According to harmonic transition-state theory on r²SCAN+rVV10//rev-vdW-DF2, the reaction Al(C2H5)2* + RuF5* → Al(C2H5)2F* + RuF4* on Al/Ru-terminated RuAl(110) (remark: the same calculation in rev-vdW-DF2 missed its lab check on barriers; the energy of spin polarization is rev-vdW-DF2's; no saddle was found on the path; the slab's lower magnetic state isn't used; further bonds break past the saddle) has a base-10 logarithm of the per-site reverse rate constant in s⁻¹ at 300 °C and unit coverages of 0.0.
At the r²SCAN+rVV10//rev-vdW-DF2 level, the CH2C(C)OH adsorbate on Ir(100) (remark: the same calculation in rev-vdW-DF2 missed its lab check) shows a formation energy relative to CH4(g), H2O(g) and H2(g) of 2.82 eV.